We ran DD-PBE0 + transition-state theory with r2SCAN prefactors on interstitial H in amorphous InGaZnO4 (cooled at 3 K/ps) (168-atom sample no. 4) (remark: a learned potential made the glass; the activation energy is too high, to judge by measurements) and found that its log10 of the defect's diffusivity in cm²/s (charge +1, at 100 °C) is -17.9, its log10 of the defect's diffusivity in cm²/s (charge +1, at 200 °C) is -14.5, its log10 of the defect's diffusivity in cm²/s (charge +1, at 300 °C) is -12.1 and its log10 of the defect's diffusivity in cm²/s (charge +1, at 400 °C) is -10.5.